DFT results

Calculations on IrAc$_2$LiO$_6$ (R$\bar{3}$, rhombohedral) with r2SCAN yield an avg. spin mag. moment per Ir (own + induced) of 2 Bohr magnetons.
Calculations on Ru$_2$CaBa$_3$O$_9$ (P$\bar{3}$m1, trigonal) with r2SCAN yield an avg. spin mag. moment per Ru (own + induced) of 2.7 Bohr magnetons.
With r2SCAN, we obtain for GaRuCo$_2$Sc$_4$ (R$\bar{3}$m, rhombohedral) an avg. spin mag. moment per Co (own + induced) of 0.82 Bohr magnetons.
Calculations on SnFeNa$_2$O$_4$ (P2/m, monoclinic) with r2SCAN+U yield an avg. spin mag. moment per Fe (own + induced) of 4 Bohr magnetons.
Calculations on PdRhV (I4mm, tetragonal) with r2SCAN yield an avg. spin mag. moment per V (own + induced) of 0.86 Bohr magnetons.
With r2SCAN+U, we obtain for TiFeLaCaO$_6$ (Pc, monoclinic) an avg. spin mag. moment per Fe (own + induced) of 5 Bohr magnetons.
With r2SCAN+U, we obtain for norrishite (K$_{0.5}$Li$_{0.5}$MnSi$_2$O$_6$) an avg. spin mag. moment per Mn (own + induced) of 4 Bohr magnetons.
Calculations on CrTlF$_4$ (C2/c, monoclinic) with r2SCAN+U yield an avg. spin mag. moment per Cr (own + induced) of 3 Bohr magnetons.
Calculations on maricite NaNiPO4 (Pnma) with r2SCAN+U yield an avg. spin mag. moment per Ni (own + induced) of 2 Bohr magnetons.
Calculations on nickelblödite (Na$_2$Ni(SO$_4$)$_2$·4H$_2$O) with r2SCAN+U yield an avg. spin mag. moment per Ni (own + induced) of 2 Bohr magnetons.
Calculations on Gd$_2$SrF$_8$ (C2/m, monoclinic) with r2SCAN yield an avg. spin mag. moment per Gd (own + induced) of 7 Bohr magnetons.
With r2SCAN+U, we obtain for FeSn2F11 (Ibam) an avg. spin mag. moment per Fe (own + induced) of 5 Bohr magnetons.
Calculations on BaRu2O6 (Pbam) with r2SCAN yield an avg. spin mag. moment per Ru (own + induced) of 2.24 Bohr magnetons.
Calculations on NiVTe2 (Pmna) with r2SCAN (remark: With all its spins parallel, the crystal lies 48 meV per spin above this order in r2SCAN+rVV10, which is far less than in the model. So its spins don't follow the model, and none of these values can be relied on) yield an avg. spin mag. moment per V (own + induced) of 1.53 Bohr magnetons.
With r2SCAN, we obtain for InCrSeF2 (P4/mmm) an avg. spin mag. moment per Cr (own + induced) of 3.76 Bohr magnetons.
With r2SCAN+U, we obtain for GaNbVO6 (P42nm) an avg. spin mag. moment per V (own + induced) of 1 Bohr magnetons.